Simulation summary

According to HSE06 with spin–orbit coupling, mobile holes (h⁺) in MgAg2CaF6 in P21/c (remark: The holes are so heavy that they may hop rather than move in bands, which the calculation assumes) has a Seebeck coefficient at 900 K (doping 1e+18 per cm³) of 918 μV/K, a Seebeck coefficient at 900 K (doping 1e+19 per cm³) of 720 μV/K, a Seebeck coefficient at 900 K (doping 1e+20 per cm³) of 521 μV/K and a Seebeck coefficient at 900 K (doping 1e+21 per cm³) of 324 μV/K.